| formula | case | functional | remark | shortest bond from adsorbate Cl to surface Al [Å] | shortest bond from adsorbate Cl to surface Ni [Å] |
|---|---|---|---|---|---|
| Cl* on Al/Ni-terminated NiAl(110) with 5.3 C2H5* per nm² | 0.94 nm² cell | rev-vdW-DF2 | the layer rearranges into a lower form than its reference | 2.38 | 2.42 |